Within r2SCAN meta-GGA, Re3Ir(0001) surface (space group P6_3/mmc, #194) (slab: large) is found to have a r2SCAN Ead(H2O) of -0.67 eV, a r2SCAN Ead(NH3) of -1.16 eV and a r2SCAN adsorption energy difference (H2O minus NH3) of 0.49 eV.
MoC(001) surface (space group Immm, #71) (slab: large) was studied in r2SCAN meta-GGA, where its r2SCAN Ead(H2O) equals -0.26 eV.
MoB2 (space group P63/mmc) (slab: large) was studied in r2SCAN meta-GGA, where its r2SCAN Ead(H2O) equals -0.78 eV and its r2SCAN adsorption energy difference (H2O minus NH3) equals 0.49 eV.
Within r2SCAN meta-GGA, IrCu(10-10) surface (space group P6_3/mmc, #194) (slab: large) is found to have a r2SCAN Ead(H2O) of -0.70 eV, a r2SCAN Ead(NH3) of -1.32 eV and a r2SCAN adsorption energy difference (H2O minus NH3) of 0.62 eV.